We ran r2SCAN shifted to the HSE06 gap on Li8AmO6 in R-3 and found that its refractive index n (λ → ∞) is 1.80, its ε_∞ is 3.24, its refractive index n (λ = 589 nm) is 1.84, its Δn (long-wavelength limit) is 0.066, its birefringence value (Δn) at λ = 589 nm is 0.084 and its direct optical absorption onset E_onset at 1 μm⁻¹ is 2.71 eV. We ran DFT-r2SCAN on orthorhombic ZrO2 in Pnma and found that its m_e*[010] is 0.69 m₀, its electron effective mass along a is 5.2 m₀ and its conduction-band effective mass along c is 8.8 m₀. We ran DFT-r2SCAN on BaCu2Se2 in P-3m1 and found that its electron density-of-states effective mass is 0.16 m₀, its N_c at 300 K is 1.6e+18 cm⁻³, its spacing of the two lowest CBs is 0.65 eV, its hole effective mass is 0.61 m₀, its hole DOS effective mass is 1.2 m₀ and its VB effective density of states at 300 K is 3.1e+19 cm⁻³. When rhombohedral CaTi4As6O24 in R-3 is calculated with DFT-r2SCAN, the splitting of the top two valence bands is 0.00 eV. We ran r2SCAN+rVV10 on orthorhombic Cd2I3Br in Pmm2 and found that its formation energy from the elements is -0.75 eV/atom. When monoclinic SnTl2K2O6 in C2/m is calculated with DFT-r2SCAN, the mean K Bader volume is 19.4 Å^3, the mean Tl Bader volume is 16.3 Å^3, the mean Sn Bader volume is 10.4 Å^3 and the mean O Bader volume is 15.5 Å^3. We ran DFT-r2SCAN on hexagonal IrMg3Ca2 in P63/mmc and found that its K_0 is 50 GPa. When NaLiNi(PO4)F in P21/c is calculated with r2SCAN+U, the Curie point is 1.6 K, the mean-field estimate of the ordering temperature is 7.1 K, the Curie–Weiss temperature is 7.1 K and the width of the magnon spectrum is 3.6 meV. When Ir2CuB2 in I4/mmm is calculated with DFT-r2SCAN, the mean Ir Bader volume is 16.2 Å^3, the mean Cu Bader volume is 10.7 Å^3 and the mean B Bader volume is 5.5 Å^3. We ran DFT-r2SCAN on orthorhombic TaTi3 in Cmcm and found that its absorptive part of the interband relative permittivity at 0.5 eV is 46, its absorptive part of the interband relative permittivity at 0.75 eV is 37, its absorptive part of the interband relative permittivity at 1 eV is 35, its absorptive part of the interband relative permittivity at 1.25 eV is 29, its absorptive part of the interband relative permittivity at 1.5 eV is 25 and its absorptive part of the interband relative permittivity at 2 eV is 27. When hexagonal Al3IrMg3Si2 in P-62m is calculated with DFT-r2SCAN, the ω_p is 5.24 eV, the rms band velocity at the Fermi level is 6.60 ×10⁵ m/s, the ρ_0 × λ is 12.7 ×10⁻¹⁶ Ω m², the lowest plasma frequency ω_p is 5.15 eV, the max. plasma freq. is 5.41 eV and the resistivity–mean free path product along the best axis is 12.3 ×10⁻¹⁶ Ω m². We ran DFT-r2SCAN on MgPd3Ga2 in P4/mmm and found that its unscreened plasma energy of the conduction electrons is 6.97 eV, its lowest principal unscreened plasma frequency is 6.16 eV, its ħω of the lowest plasmon is 12.93 eV, its plasmonic quality factor −ε_1/ε_2 at 633 nm is 1.6, its total solar absorptance of an opaque surface is 28 % and its VLT (10 nm film) is 52 %.